Computed values

Crystal, Symmetry, System, Functional, Result
BaPdSi3, I4mm, "(100) surface, 8.7 Å film", DFT-r2SCAN, avg. NN distance rNN 2.611 Å; film thickness measured between the outermost atomic centers 6.977 Å; minimum distance between any two atoms 2.363 Å
Cu3Au-type InPt3, -, "Bi incorporated on the In sublattice, 1/8 substitution", DFT-r2SCAN, a 4.027 Å; avg. dopant–NN distance (12 neighbors) 2.890 Å; atomic volume change ΔΩ/Ω0 0.965 %